Q: What does SevenNet-l3i5 (machine-learned potential) give for RhGeO4 (Cmmm) (remark: without LO-TO splitting)?
A: The highest-frequency Γ mode without LO–TO splitting is 769 cm^-1.

Q: What does DFT (PBEsol) give for TaNb2Mo3 (Cmm2) (remark: without LO-TO splitting)?
A: The highest-frequency Γ mode without LO–TO splitting is 249 cm^-1.

Q: What does DFT (PBEsol) give for rhombohedral AgCo2Ir (R-3m) (remark: without LO-TO splitting)?
A: The highest-frequency Γ mode without LO–TO splitting is 294 cm^-1.

Q: What does SevenNet-l3i5 (machine-learned potential) give for trigonal Bi2NiAu (P-3m1) (remark: without LO-TO splitting)?
A: The highest-frequency Γ mode without LO–TO splitting is 180 cm^-1.

Q: What does MACE-MPA-0 (machine-learned potential) give for monoclinic Pb6MgS7 (C2/m) (remark: without LO-TO splitting)?
A: The highest-frequency Γ mode without LO–TO splitting is 244 cm^-1.

Task: estimate the SevenNet-l3i5 (machine-learned potential) result for trigonal Ni2LaMgAs2 (P-3m1) (remark: without LO-TO splitting).
Answer: highest-frequency Γ mode without LO–TO splitting 248 cm^-1

Q: What does PET-MAD-S 1.6 (machine-learned potential) give for monoclinic InCuY4 (P21/m) (remark: without LO-TO splitting)?
A: The highest-frequency Γ mode without LO–TO splitting is 187 cm^-1.

Q: What does PET-OMat-S (machine-learned potential) give for CoAl3 (P42/mnm) (remark: without LO-TO splitting)?
A: The highest-frequency Γ mode without LO–TO splitting is 421 cm^-1.

Q: What does PET-OMat-S (machine-learned potential) give for Y4ZnAl (P4/mmm) (remark: without LO-TO splitting)?
A: The highest-frequency Γ mode without LO–TO splitting is 224 cm^-1.

Task: estimate the MACE-MPA-0 (machine-learned potential) result for tetragonal CuRuMo2 (P4mm) (remark: without LO-TO splitting).
Answer: highest-frequency Γ mode without LO–TO splitting 181 cm^-1

Q: What does r2SCAN meta-GGA give for orthorhombic Zn6Cu5Pt (Immm) (remark: doubtful: it relaxed to a cell whose proportions differ from the given one's by over 8%; without LO-TO splitting)?
A: The highest-frequency Γ mode without LO–TO splitting is 218 cm^-1.

Task: estimate the MACE-MPA-0 (machine-learned potential) result for CaMgIn (P4/nmm) (remark: without LO-TO splitting).
Answer: highest-frequency Γ mode without LO–TO splitting 205 cm^-1

Q: What does DFT (PBEsol) give for orthorhombic In3CuAu2Y2Ca (Amm2) (remark: without LO-TO splitting)?
A: The highest-frequency Γ mode without LO–TO splitting is 198 cm^-1.

Q: What does DFT (PBEsol) give for orthorhombic BiSn5Mg6 (Immm) (remark: without LO-TO splitting)?
A: The highest-frequency Γ mode without LO–TO splitting is 191 cm^-1.

Q: What does DFT (PBEsol) give for monoclinic Ni5Ir (C2/m) (remark: without LO-TO splitting)?
A: The highest-frequency Γ mode without LO–TO splitting is 282 cm^-1.

Q: What does MACE-MPA-0 (machine-learned potential) give for hexagonal Co2Mn2SiGe (P-6m2) (remark: without LO-TO splitting)?
A: The highest-frequency Γ mode without LO–TO splitting is 356 cm^-1.

Q: What does PET-OMat-S (machine-learned potential) give for cubic Zn2PtCo (Fm-3m) (remark: without LO-TO splitting)?
A: The highest-frequency Γ mode without LO–TO splitting is 214 cm^-1.

Task: estimate the DFT (PBEsol) result for tetragonal PdCoTiZr (P4mm) (remark: without LO-TO splitting).
Answer: highest-frequency Γ mode without LO–TO splitting 264 cm^-1

Q: What does PET-MAD-S 1.6 (machine-learned potential) give for HgP2 (P43212) (remark: without LO-TO splitting)?
A: The highest-frequency Γ mode without LO–TO splitting is 434 cm^-1.

Task: estimate the DFT (PBEsol) result for monoclinic NiZr2Si2 (C2/m) (remark: without LO-TO splitting).
Answer: highest-frequency Γ mode without LO–TO splitting 421 cm^-1

Task: estimate the MACE-MPA-0 (machine-learned potential) result for In5PAs4 (I4/mmm) (remark: without LO-TO splitting).
Answer: highest-frequency Γ mode without LO–TO splitting 217 cm^-1

Task: estimate the PET-OMAD-S (machine-learned potential) result for monoclinic Zn3HgCdTe5 (Cm) (remark: without LO-TO splitting).
Answer: highest-frequency Γ mode without LO–TO splitting 184 cm^-1

Q: What does PET-MAD-S 1.6 (machine-learned potential) give for tetragonal BSi2As (I-42d) (remark: without LO-TO splitting)?
A: The highest-frequency Γ mode without LO–TO splitting is 733 cm^-1.

Task: estimate the PET-OMat-S (machine-learned potential) result for tetragonal FeMn4Ta5 (P4/mmm) (remark: without LO-TO splitting).
Answer: highest-frequency Γ mode without LO–TO splitting 286 cm^-1